## tetragonal Sc₄HfCu in P4/mmm, tetragonal
r²SCAN+rVV10 results
near-Fermi-level density of states (DOS, window half-width ≈ 0.2 eV): 1.112 states/eV per atom

## HfAuSn in F-43m
DFT-r2SCAN results
near-Fermi-level density of states (DOS, window half-width ≈ 0.2 eV): 0.639 states/eV per atom
⟨vF⟩: 4.784 10⁵ m/s
Drude plasma energy ħω_p averaged over directions: 4.410 eV
direction-averaged ρλ: 13.38 10⁻¹⁶ Ω m²

## tetragonal Ti₃Ni₂Ga in P4/mmm, tetragonal
DFT-PBEsol results
near-Fermi-level density of states (DOS, window half-width ≈ 0.2 eV): 1.083 states/eV per atom
G_VRH: 47.00 GPa
E_Hill: 127.6 GPa
c11: 187.0 GPa
c12: 123.2 GPa
c13: 130.5 GPa

## monoclinic HfSTe in C2/m, monoclinic
rVV10 results
near-Fermi-level density of states (DOS, window half-width ≈ 0.2 eV): 0.143 states/eV per atom

## trigonal SnGe₆C in P3m1, trigonal, uniaxial strain ε = +0.75% along [0001]
DFT-PBEsol results
near-Fermi-level density of states (DOS, window half-width ≈ 0.2 eV): 0.255 states/eV per atom
elastic strain energy: 0.601 meV atom⁻¹
uniaxial stress (+ tensile, − compressive): 1.122 GPa

## orthorhombic TaW₃Mo₄ in Pmmm, orthorhombic
DFT-r2SCAN results
near-Fermi-level density of states (DOS, window half-width ≈ 0.2 eV): 0.487 states/eV per atom

## Zr3Te in Pm-3m, on the lattice of Ti3Te
HISS results
near-Fermi-level density of states (DOS, window half-width ≈ 0.2 eV): 0.828 states/eV per atom

## trigonal Fe₂Co₃Sn in P-3m1, trigonal, in the unit cell of Fe₂Co₃Ge
vdW-DF-cx results
near-Fermi-level density of states (DOS, window half-width ≈ 0.2 eV): 1.258 states/eV per atom
spin polarisation near the Fermi level: -72.02 %
highest spin magnetic moment among all atomic sites: 2.684 μB

## orthorhombic Zr₃NiO in Cmcm, orthorhombic
DFT-PBEsol results
near-Fermi-level density of states (DOS, window half-width ≈ 0.2 eV): 0.668 states/eV per atom

## Y2CrN in R-3m, +1.5% biaxial strain in the (0001) plane
MS-B86bl results
near-Fermi-level density of states (DOS, window half-width ≈ 0.2 eV): 0.544 states/eV per atom
⟨vF⟩: 2.942 10⁵ m/s
spin polarisation near the Fermi level: 8.47 %
highest spin magnetic moment among all atomic sites: 3.942 μB
elastic strain energy: 4.960 meV atom⁻¹
⟨σ∥⟩ (tension positive): 2.548 GPa

## tetragonal Ir₂CuZn₅ in I4/mmm, tetragonal
DFT-r2SCAN results
remark: doubtful: the average over energy may be far from the value at the Fermi level itself, and can even change the other way
near-Fermi-level density of states (DOS, window half-width ≈ 0.2 eV): 0.360 states/eV per atom

## trigonal CaLa₂Se₃ in P-3m1, trigonal, in the unit cell of BaLa₂Se₃
DFT (LDA) results
near-Fermi-level density of states (DOS, window half-width ≈ 0.2 eV): 0.495 states/eV per atom

## cubic SrCaPtCu in F-43m, cubic, in the unit cell of SrCaPtAu
LAK results
near-Fermi-level density of states (DOS, window half-width ≈ 0.2 eV): 0.528 states/eV per atom
⟨vF⟩: 6.003 10⁵ m/s

## orthorhombic MgIr₃ in Imm2, orthorhombic, ε_biax = -2.25% in the (001) plane, all other strains zero
DFT (LDA) results
near-Fermi-level density of states (DOS, window half-width ≈ 0.2 eV): 0.420 states/eV per atom
⟨vF⟩: 6.115 10⁵ m/s
elastic strain energy: 32.38 meV atom⁻¹
⟨σ∥⟩ (tension positive): -17.52 GPa

## trigonal ReNiPdSe₆ in P312, trigonal
MGGAC results
near-Fermi-level density of states (DOS, window half-width ≈ 0.2 eV): 0.806 states/eV per atom

## AgGaO2 in I-42d, -2.4% uniaxial strain along [110]
DFT-PBEsol results
near-Fermi-level density of states (DOS, window half-width ≈ 0.2 eV): 0.262 states/eV per atom
elastic strain energy: 1.899 meV atom⁻¹
uniaxial stress (+ tensile, − compressive): -1.846 GPa

## HfZrNb2Si2 in I4mm
SCAN results
near-Fermi-level density of states (DOS, window half-width ≈ 0.2 eV): 0.466 states/eV per atom

## anti-ThCr2Si2-type La₂BiO₂, biaxial ε∥ = +0.8%, (001) plane
DFT-r2SCAN results
near-Fermi-level density of states (DOS, window half-width ≈ 0.2 eV): 0.157 states/eV per atom
elastic strain energy: 1.337 meV atom⁻¹
⟨σ∥⟩ (tension positive): 1.091 GPa

## cubic ordered Ba₀.₅Sr₀.₅FeC₃ in Fm-3m, cubic, in the unit cell of BaSrFe₂O₆
DFT-r2SCAN results
near-Fermi-level density of states (DOS, window half-width ≈ 0.2 eV): 0.623 states/eV per atom
spin polarisation near the Fermi level: 68.65 %
highest spin magnetic moment among all atomic sites: 1.426 μB

## tetragonal ScZr₂Al in I-4m2, tetragonal
M06-SX results
near-Fermi-level density of states (DOS, window half-width ≈ 0.2 eV): 0.479 states/eV per atom
⟨vF⟩: 2.855 10⁵ m/s

## tetragonal Sc₃BC₃ in P4/mmm, tetragonal
MS-B86bl results
near-Fermi-level density of states (DOS, window half-width ≈ 0.2 eV): 0.284 states/eV per atom

## trigonal Ti₂ZrS₄Se₂ in P3m1, trigonal, biaxial ε∥ = +0.5%, (0001) plane
rVV10 results
near-Fermi-level density of states (DOS, window half-width ≈ 0.2 eV): 0.212 states/eV per atom
elastic strain energy: 0.437 meV atom⁻¹
⟨σ∥⟩ (tension positive): 0.661 GPa

## orthorhombic Ti₂Ga in Immm, orthorhombic
PBEsol+SOC results
near-Fermi-level density of states (DOS, window half-width ≈ 0.2 eV): 0.755 states/eV per atom
⟨vF⟩: 2.614 10⁵ m/s

## BaAu in P63/mmc
DFT-HSE06 results
near-Fermi-level density of states (DOS, window half-width ≈ 0.2 eV): 0.495 states/eV per atom
⟨vF⟩: 4.942 10⁵ m/s
G_VRH: 14.13 GPa
E_Hill: 37.03 GPa
c11: 48.78 GPa
c12: 26.20 GPa